HfIn2Ga (I-4m2)
functional: OFR2
density of states within about 0.2 eV of the Fermi energy: 0.319 states/eV per atom
mean magnitude of the group velocity on the Fermi surface: 7.072 10⁵ m/s

Ru₂YP₂ (I4/mmm)
functional: AM05
density of states within about 0.2 eV of the Fermi energy: 0.386 states/eV per atom

CsCl-type AlRh, uniaxial strain ε = +2% along [110]
functional: HSE06
density of states within about 0.2 eV of the Fermi energy: 0.179 states/eV per atom
mean magnitude of the group velocity on the Fermi surface: 7.793 10⁵ m/s
E(ε) − E(0): 4.744 meV/atom
uniaxial stress (+ tensile, − compressive): 5.927 GPa

AuCs₂Cl (Cmcm), (001) plane strained biaxially by -1.2%
functional: PBEsol
theoretical E_gap: 0.47 eV

InGa2AlSb4 (P-42m), +1% biaxial strain in the (001) plane
functional: evGW@r2SCAN
theoretical Eg (direct): 0.762 eV

La₂Ag₂ON₃ (Pm)
functional: PBEsol+SOC
density of states within about 0.2 eV of the Fermi energy: 0.505 states/eV per atom

Ti₂CN₄ (P-3m1)
functional: PBEsol
remark: without LO-TO splitting
maximum zone-center phonon frequency (no LO-TO splitting): 2075 cm⁻¹

Hg₂AsI₂ (P-1), lattice fixed to that of Hg₂SbI₂
functional: PET-OMat-S+D3(BJ) (machine-learned potential)
min. optical phonon freq. at Γ (imag. as negative): 25.85 cm⁻¹

Zn₂Hg₂CdTe₅ (I-4m2)
functional: Stillinger-Weber (force field)
volume per atom: 31.5 Å^3/atom

Fe₃YLa₂Si₆ (C2/m)
functional: PET-OMAD-S (machine-learned potential)
volume per atom: 17.0 Å^3/atom

B₂NP (P3m1), (11-20) plane strained biaxially by +1.5%
functional: r2SCAN
volume per atom: 9.0 Å^3/atom

PtRu (P4/mmm), +1.8% shear deformation between [100] and [001]
functional: vdW-DF3-opt2
remark: without LO-TO splitting
maximum zone-center phonon frequency (no LO-TO splitting): 211 cm⁻¹

monoclinic InSe
functional: PBEsol on HSE06 bands + SOC
isotropically averaged electron mobility μe at 300 K: 179.0 cm² V⁻¹ s⁻¹
μp at 300 K (isotropic average): 139.7 cm² V⁻¹ s⁻¹
lab value: InSe (hexagonal): electron mobility = 900 cm²/(V s); InSe (phase not stated): hole mobility = 5 cm²/(V s)

MoS₃ (Imma), +2% biaxial (001) strain at constant perpendicular cell length
functional: HSE06
theoretical E_gap: 0.00 eV

YbOCl (R-3m), at 4 GPa
functional: rVV10
density of states within about 0.2 eV of the Fermi energy: 3.856 states/eV per atom

Pd₅V (Cmmm)
functional: r2SCAN
remark: without LO-TO splitting
maximum zone-center phonon frequency (no LO-TO splitting): 221 cm⁻¹

PtMo₃Nb₄ (Pmmm)
functional: PBEsol
density of states within about 0.2 eV of the Fermi energy: 0.721 states/eV per atom
Hill-averaged shear modulus GH: 88.27 GPa
aggregate Young's modulus Y (VRH): 235.4 GPa
ν_VRH: 0.333
longitudinal sound velocity vl (polycrystalline): 5.700 km/s
speed of sound (shear waves, polycrystal): 2.850 km/s

SnIrTe₄ (P-1)
functional: LDA
theoretical E_gap: 0.00 eV

Au2AgSb2Sn (P-4m2)
functional: PET-OMat-S (machine-learned potential)
remark: without LO-TO splitting
maximum zone-center phonon frequency (no LO-TO splitting): 129 cm⁻¹

ZnHg₂Cd₂Se₅ (Cm), (001) plane strained biaxially by +0.75%
functional: LDA
E(ε) − E(0): 0.516 meV/atom
average in-plane stress (tensile positive): 0.407 GPa

Hf2Mo2C3N (Pmmm)
functional: LDA (VWN)
density of states within about 0.2 eV of the Fermi energy: 0.478 states/eV per atom

Al₂Li (Fm-3m)
functional: HSE06
theoretical E_gap: 0.00 eV

TaRb₂CsTe₄ (I-42m)
functional: evGW@r2SCAN
theoretical E_gap: 3.32 eV

TiPdAl (P63/mmc)
functional: PBEsol
incompressibility: 151 GPa